Calculated properties

Crystal	Space group	System	Method	Remark	E$_{f}$ [eV]
AlInCd$_{3}$O$_{6}$	R3m, No. 160	neutral hydrogen interstitial, supercell size: 33 atoms, reference: pure elements	HSE	doubtful: it includes the strain energy of another functional's geometry	0.04
Cd$_{3}$S$_{2}$Te	Cm, No. 8	neutral sulfur vacancy defect (site 1 of 4), supercell size: 36 atoms, reference: pure elements	r²SCAN	-	3.14
HfSc$_{3}$Mg$_{2}$	P4/mmm, No. 123	neutral hafnium vacancy defect, supercell size: 24 atoms, reference: pure elements	PET-MAD-S 1.6 (machine-learned potential)	-	2.29
Pd$_{4}$TiHf$_{2}$As$_{4}$	P1, No. 1	neutral hafnium antisite on the arsenic site (next to 2 Hf, 4 Pd and 2 Ti), supercell size: 33 atoms, reference: pure elements	SCAN+rVV10	doubtful: it includes the strain energy of another functional's geometry	0.83